compound	space group	system	method	remark	result
Zr2TaSe6	-	neutral Zr vacancy in a sheet, 36-atom cell	HSE06	-	DOS within ~0.4 eV of EF 0.023 states/eV per atom
MnSr₂Te₂F₂	P4̄m2, no. 115	neutral Sr-site vacancy, supercell of 28 atoms	r2SCAN+rVV10	doubtful	net spin magnetisation per cell 0.443 μB; highest spin magnetic moment among all atomic sites 4.371 μB
Ni₆Sc₂Si	-	(0001)-cut slab, ~11 Å thick, indexed on the ordered crystal's axes, outermost Ni replaced by Pd	PBEsol	-	work function Φ 4.62 eV
MgCu2SnTe4	P-42m	-	PBEsol	-	G_Hill 16.89 GPa; VRH Young's modulus 45.43 GPa; C11 62.80 GPa; C12 41.67 GPa; C13 41.33 GPa; C33 65.29 GPa